{"compound": "Ru-for-Co substitution at the coincidence-site-lattice interface of CoSi2(111) (Si-terminated) and TaN(0001) (WC-type, Ta-terminated)", "system": "most stable site, one solute atom per 0.86 nm², matched at 7:12 surface cells, rotated by 10.9°, TaN strained by -2.2% and -2.2%", "method": "r2SCAN", "remark": "an idealized interface, with no sites tried inside the TaN", "r_min(Ru–Si) measured from the solute [Å]": 2.32, "r_min(Ru–Ta) measured from the solute [Å]": 2.75, "Bader charge of the Ru solute [e]": -1.28, "Voronoi volume of the Ru solute [Å3]": 13.6}